Simulation summary

AgAl2LaZn (I-4m2, No. 119) by HSE06 → C33 117.8 GPa, C44 48.89 GPa, ν_H 0.249, polycrystalline longitudinal elastic wave velocity v_l 4.835 km s⁻¹, transverse wave speed c_T in a polycrystalline solid 2.795 km s⁻¹, Debye temperature derived from elastic moduli 334.6 K
IrNi3Zr2 (R-3m, No. 166) by HSE06 → C33 274.6 GPa, C44 91.51 GPa, ν_H 0.315, polycrystalline longitudinal elastic wave velocity v_l 5.449 km s⁻¹, transverse wave speed c_T in a polycrystalline solid 2.833 km s⁻¹, Debye temperature derived from elastic moduli 387.5 K